DFT results

Within MACE-MPA-0+D3(BJ) (machine-learned potential), Al3As6Ga2In (space group P3m1) (ε_[11-20] = -1.6%, uniaxial) is found to have a volume per atom of 24 Å3/atom.
Ag2GeS4Sr (space group Pmn2_1) (+1.5% (100) biaxial strain) was studied in PBEsol, where its volume per atom equals 24 Å3/atom.